Compound & Case & Functional & Remark & Molecular adsorption energy (negative if bound) [eV] \\
\hline
hydroxylated monoclinic HfO2(-111), with 2.3 terminal OH and 2.3 bridging OH per nm² & HfCl4 adsorbed on a full inhibitor layer of aniline (bound by aniline + OH* → C6H6N* + H2O; 4.6 per nm²), less one molecule per cell,, 1.31 nm² cell & r2SCAN+rVV10 & not checked against measurements & -0.68 \\
clean (111) facet of Cu & bis(ethylcyclopentadienyl)ruthenium adsorbed on a full inhibitor layer of butylphosphonic acid (bound by BuPO3H2 → PC4H10O3* + ½ H2; 5.4 per nm²), less one molecule per cell,, 1.48 nm² cell & rev-vdW-DF2//r2SCAN+rVV10 & not checked against measurements; the reference layer relaxed to a lower form & -0.49 \\
clean (110) facet of W & dimethylbis(methylcyclopentadienyl)hafnium adsorbed on a full inhibitor layer of (dimethylamino)trimethylsilane (bound by SiMe3(NMe2) → SiC5H14N* + ½ H2; 2.0 per nm²), less one molecule per cell,, 1.48 nm² cell & r2SCAN+rVV10 & not checked against measurements & -1.92 \\